{"compound": "elementary step N2H4* → NH2NH* + H* on Br-covered Mo(321) with 6.3 preadsorbed Br atoms per nm²", "system": "slab area 1.11 × 10⁻¹⁴ cm² per cell", "method": "rev-vdW-DF2", "remark": "the barrier may be too high, as the path starts above the reactants' lowest state", "N-H bond length in the transition state (breaking bond) [Å]": 1.29, "imaginary frequency of the transition state (magnitude, rigid slab) [1/cm]": 1042, "net Bader charge on the adsorbate in the activated complex [e]": -0.26, "ZPE(TS) − ZPE(reactant state) [eV]": -0.18}
{"compound": "NH3* + F* → NH2* + HF* step on the (001) facet of the η2 phase of CuAl with Al/Cu termination, Miller indices referred to axes b < c < a", "method": "rev-vdW-DF2", "N-H bond length in the transition state (breaking bond) [Å]": 1.97, "length of the forming H-F bond in the transition state [Å]": 0.97, "imaginary frequency of the transition state (magnitude, rigid slab) [1/cm]": 161, "net Bader charge on the adsorbate in the activated complex [e]": -0.96, "ZPE(TS) − ZPE(reactant state) [eV]": -0.09}
{"compound": "surface step NH3* + Cl* → NH2* + HCl* on the Al-terminated (110) surface of D0_23 ZrAl3", "method": "rev-vdW-DF2", "N-H bond length in the transition state (breaking bond) [Å]": 1.74, "length of the forming H-Cl bond in the transition state [Å]": 1.38, "imaginary frequency of the transition state (magnitude, rigid slab) [1/cm]": 275, "net Bader charge on the adsorbate in the activated complex [e]": -0.85, "ZPE(TS) − ZPE(reactant state) [eV]": -0.15}
{"compound": "Ta(CH3O)4(NH)* → Ta(CH3OH)(CH3O)3N* on the N-terminated ε-TaN(10-11) surface", "method": "rev-vdW-DF2", "N-H bond length in the transition state (breaking bond) [Å]": 1.28, "length of the forming O-H bond in the transition state [Å]": 1.24, "imaginary frequency of the transition state (magnitude, rigid slab) [1/cm]": 1082, "net Bader charge on the adsorbate in the activated complex [e]": -0.87, "ZPE(TS) − ZPE(reactant state) [eV]": -0.13}